First-principles data

| Formula | System | Method | Remark | Activation free energy at 80 °C (largest rise from the reactants or any earlier minimum) [kJ/mol] | log10 of the Eyring rate constant per bond (s⁻¹) at 80 °C and 1 M etchant |
|---|---|---|---|---|---|
| the aqueous cleavage of the Si-As bond of SiF3-AsH2 (a cluster model of arsenic-doped silicon) by OH⁻ | 3 further explicit waters, etchant at 1 mol/L, associative path | ωB97M-V/SMD//B3LYP-D4 | this method missed its lab check; the change with temperature is unreliable | 50.3 | 5.4 |